harmonic transition-state theory on optB88-vdW//rev-vdW-DF2 predicts that the elementary step BHOC(CF₃)(CHC(CF₃)(O))* → BH* + hfac* over Ru(0001) (hfac: hexafluoroacetylacetonate) (remark: the same calculation in rev-vdW-DF2 missed its lab check on barriers) has a log10(k_f/s⁻¹) at 200 °C of 1.1, a log10(k_f/s⁻¹) at 300 °C of 3.1, a log10(k_f/s⁻¹) at 400 °C of 4.5 and a log10 of the reverse rate coefficient in s⁻¹ per surface site at 300 °C, for unit coverages of the reacting species of 7.1.